Calculated properties

| Crystal | Symmetry | System | Theory | Remark | Result |
|---|---|---|---|---|---|
| trigonal Zr2YN3 | P-3m1 | - | DFT (r2SCAN) | - | cell volume per atom 13 Å^3/atom |
| tetragonal Zn3AuPd2 | P4/mmm | - | DFT-PBEsol | - | average DOS within approximately ±0.2 eV of the Fermi level 0.269 states/eV per atom; Hill-averaged shear modulus G_H 40.45 GPa; E_VRH 111.8 GPa; C11 203.2 GPa; C12 120.8 GPa; C13 150.0 GPa |
| orthorhombic Ga2AuAgBa | Imm2 | - | DFT (LDA) | - | formation energy -0.5 eV/atom |
| tetragonal Cu2CaSiSe4 | I-42m | - | PBEsol+U+D4 | - | calculated min. direct gap 1.891 eV |
| trigonal SnCaF6 | P312 | pressure: 8 GPa | DFT-PBEsol | - | static ε_r 8 |
| tetragonal Ni2Ta3 | I4/mmm | - | HISS | - | minimum optical phonon frequency ω_min at the Γ point (imaginary modes negative) 114.4 cm⁻¹ |
| rhombohedral La2Ge2Se | R-3m | pressure: 6 GPa | DFT (r2SCAN) | without LO-TO splitting | highest phonon wavenumber at q = 0 (without LO–TO splitting) 206 cm⁻¹ |
| monoclinic AlRh | P2/m | - | DFT (r2SCAN) | - | cell volume per atom 14 Å^3/atom |